crystal  space group  case  method  hole mass (harmonic mean over directions) [m_e]
O5 Sn1 W1  Pmn21  -  DFT (LDA)  2.305
ordered Ba0.5Sr0.5ZnOS  Amm2  biaxial ε_∥ = -2.25%, (001) plane  r2SCAN+rVV10  0.678
β-silicon nitride  -  -  GFN1-xTB (tight binding)  1.674
Br1 Mg1 N1 Zn1  R3m  P = 1 GPa  r2SCAN+D3(BJ)  0.680